crystal & space group & system & theory & remark & net moment [μB per atom] & measured \\
\hline
fcc cobalt metal & - & - & DFT-LDA & - & 1.58 & saturation moment per atom 1.7 μB (fcc, approximate value) \\
TiNbO4 & I-4m2, No. 119 & - & GGA-PBEsol & - & 0.09 & - \\
La4MnFe3Si4 & I-42m, No. 121 & - & GGA-PBE & - & 0.20 & - \\
Ti3In & - & (0001) thin film, roughly 7 Å in thickness, outermost In sites occupied by Sn & GGA-PBEsol & - & 0.52 & - \\
(11-20) RhCo surface & R-3m, No. 166 & d_slab = 3.9 Å & GGA-PBEsol & - & 1.25 & - \\
(110) CoPtAgAl surface & F-43m, No. 216 & d_slab = 8.6 Å & GGA-PBEsol & doubtful & 0.33 & - \\
FeNiB & - & (010) thin film, thickness ≈ 8 Å, indexed as {100} in the underlying tetragonal cell, Pd substituted for the outermost Fe & GGA-PBEsol & - & 0.44 & - \\
TaNb2Co3Ge2Si & Amm2, No. 38 & - & GGA-PBEsol & - & 0.14 & - \\
(001) rock-salt gadolinium(III) nitride surface & - & d_slab = 19.9 Å & GGA-PBE & - & 3.50 & - \\
(001) RuCoSi2 surface & P21, No. 4 & d_slab = 4.6 Å & GGA-PBEsol & - & 0.03 & - \\
(100) RuCoGeSi surface & P21, No. 4 & d_slab = 4.6 Å & r²SCAN & - & 0.29 & - \\
CrAsSe4 & P2/m, No. 10 & 2D sheet, 2L & DFT-LDA & - & 0.30 & - \\
Na2NiAlF7 weberite & - & - & r²SCAN & - & 0.18 & saturation moment per atom 0.0136 μB (spontaneous moment, extrapolated to 0 K, magnetisation) \\
(0001) Pt2Ni surface & P-3m1, No. 164 & d_slab = 19.4 Å & DFT-LDA & - & 0.43 & - \\
HfTiV2O8 & Cm, No. 8 & - & PBE+rVV10L & - & 0.17 & - \\
(001) manganese ditelluride surface & Pa-3, No. 205 & d_slab = 9.6 Å & GGA-PBE & - & 1.14 & - \\
(001) MnFeO2 surface & I41/amd, No. 141 & d_slab = 8.9 Å & DFT-LDA & - & 2.10 & - \\
Fe2PtNi9 & P-3m1 & (0001) surface, 12.4 Å film & GGA-PBE & - & 0.99 & - \\
Ag & - & (111) film, about 7 Å thick, with Co for the outermost Ag & GGA-PBEsol & - & 1.31 & - \\
cadmium monoxide & - & (001) thin film, roughly 12 Å in thickness, outermost Cd sites occupied by Fe & GGA-PBE & - & 0.82 & - \\
(010) Ti2CrN3 surface & Immm, No. 71 & d_slab = 8.3 Å & r²SCAN & - & 0.42 & - \\
(10-10) NiAs-type chromium monoselenide surface & - & d_slab = 6.5 Å & BLYP & not the ground state & 1.99 & - \\
Li2VO2F & - & (100) film, about 9 Å thick (on the ordered crystal's own axes), with Fe for the outermost V & GGA-PBEsol & - & 0.32 & - \\
NiClBr & R3m, No. 160 & 2D sheet, 2L & HSE & - & 0.67 & - \\